First-principles data

compound & space group & system & functional & remark & result \\
\hline
amorphous mixed oxide of indium, gallium and zinc in the atomic proportions 2:2:1 & - & O atom (of a hydroxyl; neighbours Zn at 1.98 Å (which has 4 O), In at 2.16 Å (5 O); H at 0.983 Å; 0.98 Å from the defect) at interstitial H (charge -1; as a hydroxyl; nearest metals In at 2.5 Å, Zn at 2.5 Å, In at 2.9 Å, Zn at 3.0 Å and In at 3.2 Å) & LAK ΔSCF on r2SCAN geometries & a learned potential made the glass; metals trap two of the electrons, and in HSE06 such forms are almost never as stable as charge +1; includes a lasting rearrangement of the glass; without the cell's charged background, about 0.2 eV higher per unit of positive charge & ΔE$_B$(O 1s) with respect to the pristine-film O average 0.77 eV \\
OH-terminated amorphous HfO$_2$ (6.7 OH nm⁻²) & - & reaction [C6H6N]* + Hf(MeCp)2Me2 → Me* + [C6H6N]Hf(MeCp)2Me (Hf(MeCp)2Me2 = dimethylbis(methylcyclopentadienyl)hafnium) at a full inhibitor layer of aniline (bound by aniline + OH* → C6H6N* + H2O; 4.2 per nm²), less one molecule per cell,, surface cell area 1.19 nm², p = 10 Pa & transition-state theory on ωB97M-V//r2SCAN+rVV10 & not checked against measurements; from a constrained structure, not a true saddle; one patch of a glass that a learned potential made; with estimated vibrations & Arrhenius activation energy of the reaction from the adsorbed state at 250 °C 1.63 eV; log k (base 10, k in s⁻¹) for the surface reaction from the adsorbed state at 250 °C -4.4; log10(k$_{rev}$/s⁻¹) at 250 °C -0.2; log10 of the reaction probability per impingement at T = 250 °C -14.4 \\
gas-phase conversion of MoO$_2$I$_2$ to MoO$_2$(NH$_2$NH)I via protonolysis by N$_2$H$_4$ with release of HI & - & - & transition-state theory with Eckart tunneling on PW6B95-D3(BJ)//ωB97X-D3(BJ) & the same calculation in ωB97M-V missed its lab check on rates & log10 of the high-pressure-limit rate constant (cm³ molecule⁻¹ s⁻¹) at 100 °C -16.5; log10 of the high-pressure-limit rate constant (cm³ molecule⁻¹ s⁻¹) at 200 °C -16.3; log10 of the high-pressure-limit rate constant (cm³ molecule⁻¹ s⁻¹) at 300 °C -16.1; log10 of the high-pressure-limit rate constant (cm³ molecule⁻¹ s⁻¹) at 400 °C -15.9 \\
Ir & Fm-3m & freestanding (111) thin film (t = 1.11 nm), thickness: 5 atomic layers, top-side adsorbate: ordered F at 7.8 atoms/nm², temperature: 300 K, transport direction: [10-1] & PBEsol + non-self-consistent spin-orbit coupling on rescaled r2SCAN geometries & not checked against measurements & ballistic conductance per unit width G/W 19.8 G₀/nm; G$_{ballistic}$/A 1.38 ×10¹⁵ S/m²; ballistic conductance per unit area normalised by its bulk value 0.713; conductivity relative to bulk at the same constant relaxation time 0.443; fraction of the adsorbate-free film's ballistic conductance along the same lattice direction 0.780 \\
SiH$_3$OCH(CH$_2$N(CH$_3$)$_2$)(CH$_3$)* → SiH$_2$OCH(CH$_2$N(CH$_3$)$_2$)(CH$_3$)* + H* on the Cu(111) surface & - & - & harmonic transition-state theory on rev-vdW-DF2 & this method missed its lab check on barriers; it probably has a faster way to split; DFT didn't follow the whole path & base-10 logarithm of the forward reaction rate constant in s⁻¹ at 200 °C 11.6; base-10 logarithm of the forward reaction rate constant in s⁻¹ at 300 °C 11.6; base-10 logarithm of the forward reaction rate constant in s⁻¹ at 400 °C 11.6; log10(k$_{rev}$/s⁻¹) at 300 °C, per site at unit coverages 7.1; log₁₀ of the surface reaction probability per collision from the gas phase at 300 °C -0.2 \\
InGaZnO4 & P2/m & Hf on In's site next to Li on Zn's site, with its cations ordered, in its lowest form at each charge & DD-r2SCAN & not checked against measurements & lowest eigenvalue of the elastic dipole tensor in charge state 0 (positive for lattice expansion) -6.0 eV; median of the three elastic dipole tensor eigenvalues for the defect with charge 0 (positive when the crystal tends to expand) -4.5 eV; maximum eigenvalue of the elastic dipole tensor P$_{ij}$ for q = 0 (positive = expansive) -1.8 eV \\
ordered Hf$_{0.5}$Zr$_{0.5}$O$_2$ & Pc & Cu dopant on a Hf site, polar orthorhombic polymorph, (001) planes occupied alternately by hafnium and zirconium, defect with net charge 0, electron spin 3/2 and symmetry close to C1 & PBEsol on HSE06 geometries & a lower, rearranged state exists & total net spin on copper atoms 0.89 electrons; total net spin on hafnium atoms 0.00 electrons; total net spin on oxygen atoms 2.11 electrons; total net spin on zirconium atoms 0.00 electrons \\
reactant complex of the gas-phase ligand exchange CuI + SiH3N(CH3)2 → Cu(N(CH3)2) + SiH3I & - & spin-zero state & r2SCAN-D4//ωB97X-D3(BJ) & not checked against measurements & H − H(separated reactants) at 298 K -164.0 kJ mol⁻¹ \\
La–Ce co-doped polar o-phase ZrO$_2$ (Pca2_1) with La on 6.25% and Ce on 3.12% of cation sites, compensated by vacancies on 1.56% of O sites & - & σ = 0, single SQS configuration, Zr$_{29}$La$_2$CeO$_{63}$ & r2SCAN+rVV10 & not checked against measurements & computed electronic band gap (counting any defect levels) 2.4 eV \\
AlN & - & interstitial N, charge +2, spin 1/2, about C1 symmetry, nucleus: Al with 4 N at 1.82 to 1.99 Å, 2.54 Å from the atom with the most spin & DD-PBE0 on HSE06 geometries & - & aluminum-27 nuclear quadrupole coupling eQV_zz/h 21.1 MHz; spin-up minus spin-down electron count in the atom's Voronoi cell 0.021 electrons \\
the gas-phase reaction CH3CHNCH3 → CH3CHNCH2 + H & - & - & a collision-limit estimate on PBE0-D3(BJ) with Lindemann falloff & not checked against measurements & lg(k$_{upper}$ / s⁻¹) at 300 °C, 100 Pa of N$_2$ -15.1 \\
Si substituting for Ni at the coincidence interface of NiAl(110) with Ta-terminated WC-type TaN(0001) & - & site of lowest segregation energy, one solute atom per 1.51 nm², near-coincidence match of 13:20 surface cells, in-plane rotation 16.1°, misfit accommodated by straining TaN 1.5% and -0.6% & r2SCAN & an idealized interface, with no sites tried inside the TaN & shortest Si-Ni distance from the solute 2.35 angstrom; shortest Si-Al distance from the solute 2.54 angstrom; shortest Si-Ta distance from the solute 2.55 angstrom; volume of the Voronoi polyhedron around the Si solute 13.4 Å^3 \\
diffusion of the Si vacancy along the coincidence interface of C54 TiSi2(001) with bcc Ta(110) & - & matched at 6:15 surface cells, rotated by 10.7°, Ta strained by 1.6% and 0.2%, with a the shortest axis and c the longest & PBEsol & the same calculation in r2SCAN missed its lab check; an idealized interface & E$_m$ along [110] 1.92 eV; in-plane migration barrier perpendicular to [110] 1.92 eV; minimum migration barrier over directions, relative to the bulk value 1.44 eV; migration barrier in the easiest direction minus the bulk's, plus the segregation energy -0.63 eV \\
polar o-phase of Hf$_{0.5}$Zr$_{0.5}$O$_2$ (Pca2_1) with Ge substituting 6.25% of the cations and 3.12% of the O sites left vacant without charge compensation & - & σ = 0, single SQS configuration, Hf$_{15}$Zr$_{15}$Ge$_2$O$_{62}$ & PBEsol & not checked against measurements & unit-cell edge length a 5.256 angstrom; unit-cell parameter b 5.022 angstrom; cell parameter c 5.087 angstrom \\
AlH(N(CH$_3$)$_2$)* → Al(N(CH$_3$)$_2$)* + H* on the Al/Rh-terminated RhAl(110) surface & - & - & harmonic transition-state theory on rev-vdW-DF2 & this method missed its lab check on barriers & base-10 logarithm of the forward reaction rate constant in s⁻¹ at 200 °C 13.0; base-10 logarithm of the forward reaction rate constant in s⁻¹ at 300 °C 13.1; base-10 logarithm of the forward reaction rate constant in s⁻¹ at 400 °C 13.1; log10(k$_{rev}$/s⁻¹) at 300 °C, per site at unit coverages 12.2 \\
reaction SiHFBr(g) + e⁻ → SiHF⁺(g) + Br⁻(g) + e⁻ & - & - & PBE0-D3(BJ)//ωB97X-D3(BJ) & not checked against measurements & 0 K thermochemical threshold energy 8.95 eV \\
single layer of SnS-type SnTe & - & biaxially strained by +2%, homogeneous polarization reversal with the lattice clamped & r2SCAN & not checked against measurements & polarisation switching barrier 50.99 meV per 4-atom cell \\
NiSi2 & Fm-3m & free-standing 0.62 nm thick (111) film, 6 atomic layers, both faces Si-terminated and cut 0.78 Å above the next Ni layer & r2SCAN & not checked against measurements & formation energy per atom relative to the parent bulk crystal at 0 K 0.309 eV atom⁻¹; effective surface energy γ$_{eff}$ at 0 K (excess energy per nominal area) 1.18 J m⁻² \\
AlMe2Cl adsorbed on hydroxylated wurtzite ZnO(10-10), with 3.0 terminal OH, 3.0 bridging OH and 3.0 H2O per nm² & - & molecular adsorption, coverage 0.75 nm⁻² & HSE06-D3//r2SCAN+rVV10 & not checked against measurements; counts from the monomer, though the vapour can be largely dimers; a bond of the surface opens & ΔE$_{ads}$ (negative means binding) -2.08 eV \\
interstitial F in amorphous In-Ga-Zn oxide (In:Ga:Zn = 4:1:1) & - & at a site where it rests at charge -1 as a fluoride ion, with F bonded to In at 2.08 Å, In at 2.15 Å, In at 2.26 Å, Fermi level at the conduction band minimum, against ½F2 & HSE06 (relaxed in HSE06) & a learned potential made the glass; not checked against measurements; one site in one model & energy required to form the defect in charge state -1 -2.73 eV \\
gaseous AuMe(C2H4) & - & name: (ethylene)(methyl)gold & binary-encounter-Bethe (BEB) theory on Hartree-Fock orbitals with an ωB97M-V threshold & not checked against measurements; Hartree-Fock's electronic state may differ from DFT's & total electron-impact ionization cross section at 70 eV 14.1 Å²; total electron-impact ionization cross section at 100 eV 13.8 Å²; total electron-impact ionization cross section at 200 eV 11.1 Å²; total electron-impact ionization cross section at 500 eV 6.65 Å²; total electron-impact ionization cross section at 1000 eV 4.06 Å² \\
H-covered Si$_{0.5}$Ge$_{0.5}$(001)-2×1, coherently strained to Si (−2.0% in-plane strain) & - & reaction Si2H6(g) + H* → SiH3* + SiH4(g) (exchange with a surface group; the molecule's Si atom gives one of its own H atoms to the leaving group, and takes the surface's) at a surface Si atom, 2.36 nm² supercell & rev-vdW-DF2//r2SCAN+rVV10 & not checked against measurements; one random arrangement of the alloy & energy of adsorption before reaction, with negative values for bound states -0.35 eV; E$_{rxn}$ (separated products vs. separated reactants) -0.32 eV; reaction energy to the adsorbed product state, referenced to the separated reactants, before desorption -0.47 eV; ΔE$_{des}$ of the gaseous product 0.14 eV \\
unsupported (001) nanosheet comprising 6 cationic layers of orthorhombic Pca21-HfO$_2$ & - & c polar, 52 Å² 1×2 cell, 2 × (OH⁻ on the P+ surface, H⁺ on the P− surface), 2 Al replacing Hf in the outermost cation layer at P+, 1 oxygen vacancy per cell & r2SCAN+rVV10 & not checked against measurements; includes a lasting rearrangement of the host; sensitive to the arrangement of H & vacuum-level offset of the doped film minus that of the undoped film (positively polarized surface relative to negatively polarized surface) -0.96 eV \\
C2H4 adsorbed on Mo(110) & - & - & detailed balance with unit sticking on r2SCAN+rVV10//rev-vdW-DF2 & the same calculation in rev-vdW-DF2 missed its lab check on binding energies & log10(k$_{des}$/s⁻¹) at 200 °C -4.9; log10(k$_{des}$/s⁻¹) at 300 °C -1.1; log10(k$_{des}$/s⁻¹) at 400 °C 1.6 \\
amorphous mixed oxide of indium, gallium and zinc in the atomic proportions 1:2:1 & - & In atom (neighbours O at 2.13, 2.14, 2.17, 2.22 and 2.24 Å; nearest metal Zn at 3.18 Å; 2.02 Å from the defect) at an O vacancy (charge +2; the missing O was bonded to 2 In and 1 Ga; nearest metals Ga at 2.0 Å, In at 2.0 Å, In at 2.9 Å, In at 3.4 Å and Ga at 3.5 Å) & LAK ΔSCF on r2SCAN geometries & not checked against measurements; a learned potential made the glass; includes a lasting rearrangement of the glass; without the cell's charged background, about 0.2 eV higher per unit of positive charge & ΔE$_B$(In 3d) with respect to the pristine-film In average 0.79 eV \\
Cl on Se's site in free-standing monolayer WSe2 (2H) under 4% biaxial tension & - & - & HSE06 & a carrier spreads over the cell; such sites, shapes and spins missed their lab check & net spin polarization N_↑ − N_↓ in the 0 charge state 1 μB; d$_{min}$(Cl–W) in charge state 0 2.50 angstrom; Bader (QTAIM) charge of the Cl atom, q = 0 -0.60 e \\
corundum (Al$_2$O$_3$) & - & Si dopant on an Al site neighboring a vacant Al site, charge -1, spin 1/2, about C1 symmetry, nucleus: Al with 6 O at 1.84 to 1.99 Å, 1.99 Å from the atom with the most spin & DD-PBE0 on HSE06 geometries & - & aluminum-27 nuclear quadrupole coupling eQV_zz/h 4.92 MHz; spin-up minus spin-down electron count in the atom's Voronoi cell -0.006 electrons \\
freestanding HfO$_2$ membrane with (-111) faces and 6 cation layers, derived from the monoclinic P21/c polymorph & - & bare, doped with 1 Y for Hf and 1 interstitial H per 44 Å² cell, dopants in the middle layers & one-shot HSE06 on r2SCAN+rVV10 orbitals and geometries & not checked against measurements; the k-mesh can miss a band edge & ionisation potential referenced to the higher of the two faces' vacuum levels 7.59 eV; lower of the two faces' vacuum levels minus the valence band edge energy 7.46 eV; electron affinity χ on the side with the higher vacuum level 2.20 eV; electron affinity E$_{ea}$ of the termination with the lower vacuum energy 2.06 eV; computed electronic band gap (counting any surface states) 5.4 eV \\
one Hf atom on suspended single-layer 1H-MoS$_2$ with one O substituting for S on the upper side & - & - & rev-vdW-DF2 on r2SCAN+rVV10 geometries & the same calculation in r2SCAN+rVV10 missed its lab check & transition-state energy for penetration relative to the free atom -1.39 eV; ΔE$_{TS}$ for passing through the sheet (ref. adatom on pristine sheet) 1.22 eV \\
YSi & Cmcm & Si excess of 0.2 at.% & r2SCAN + dilute-defect thermodynamics & this method missed its lab check on diffusion in compounds; a lower path may exist & sum of effective vacancy formation and migration energies for Si vacancy diffusion along b at 300 °C 7.75 eV; sum of effective vacancy formation and migration energies for Y vacancy diffusion along b at 300 °C 3.33 eV; effective activation energy for diffusion along b via the Si antisite-vacancy pair at 300 °C (formation + migration) 2.09 eV; effective activation energy for diffusion along b via the Y antisite-vacancy pair at 300 °C (formation + migration) 13.49 eV; effective E$_a$ of diffusion by the divacancy mechanism at 300 °C, b direction, sum of formation and migration energies 5.47 eV; Q$_{eff}$ for Si interstitial-mediated diffusion, ∥ b, 300 °C (E$_f$ + E$_m$) 3.03 eV \\
the gas-phase reaction SiH3Ph → SiH2 + C6H6 & - & - & transition-state theory on PBE0-D3(BJ) & not checked against measurements & log10[k∞(200 °C)/s⁻¹] -15.6; log10[k∞(300 °C)/s⁻¹] -10.5; log10[k∞(400 °C)/s⁻¹] -6.8 \\
reaction Ni(tmeda)(C2H5)Cl* → Ni(tmeda)(C2H4)Cl* + H* on Al/Ni-terminated NiAl(110) & - & tmeda: tetramethylethylenediamine & harmonic transition-state theory on RPBE//rev-vdW-DF2 & - & base-10 logarithm of the forward reaction rate constant in s⁻¹ at 200 °C -4.8; base-10 logarithm of the forward reaction rate constant in s⁻¹ at 300 °C -1.8; base-10 logarithm of the forward reaction rate constant in s⁻¹ at 400 °C 0.3 \\